Simulation summary

| compound | space group | system | theory | result |
|---|---|---|---|---|
| WO3 | Pm-3m | +1.2% uniaxial strain along [111] | MACE-MPA-0 (machine-learned potential) | E(ε) − E(0) 1.096 meV atom⁻¹; stress along the uniaxial loading direction (positive for tension) 2.042 GPa |
| Na5H7Se4O18 | P-1, no. 2 | +2.4% equibiaxial strain in (010) | r²SCAN | E(ε) − E(0) 2.027 meV atom⁻¹; average in-plane normal stress (+ tensile, − compressive) 1.378 GPa |
| cubic BaTiO3 | - | -1% [001] uniaxial strain | PET-MAD-S 1.6+D3(BJ) (machine-learned potential) | E(ε) − E(0) 1.064 meV atom⁻¹; stress along the uniaxial loading direction (positive for tension) -2.714 GPa |
| HfSnS3Se | Cm, no. 8 | ε_biax = +2% in the (001) plane, all other strains zero | PBE+D3(BJ) | E(ε) − E(0) 5.323 meV atom⁻¹; average in-plane normal stress (+ tensile, − compressive) 1.832 GPa |